PBE0-D3(BJ)//ωB97X-D3(BJ) gives the product complex of the gas-phase ligand exchange Sc(N(CH3)2)3 + Zn(C2H5)2 → Sc(N(CH3)2)2(C2H5) + Zn(N(CH3)2)(C2H5) (singlet) (remark: not checked against measurements) an enthalpy at 298 K relative to the separated reactants of -120.8 kJ/mol.
PBE0-D3(BJ)//ωB97X-D3(BJ) predicts that the WH3F3···BH2F product complex formed by gas-phase ligand exchange between WH2F4 and BH3 (calculated as a singlet) (remark: not checked against measurements) has an enthalpy at 298 K relative to the separated reactants of -136.4 kJ/mol.
PBE0-D3(BJ)//ωB97X-D3(BJ) predicts that the product complex of the gas-phase protolysis GaHF2 + H2 → GaH2F + HF (singlet) (remark: not checked against measurements) has an enthalpy at 298 K relative to the separated reactants of 24.6 kJ/mol.
PW6B95-D3(BJ)//ωB97X-D3(BJ) predicts that the product complex of the gas-phase protolysis Ir(CH2CHCHCH2)Cp + CH3OH → Ir(CH2CHCHCH2)(CH3O) + CpH (calculated as a singlet) (remark: not checked against measurements) has an enthalpy at 298 K relative to the separated reactants of 90.6 kJ/mol.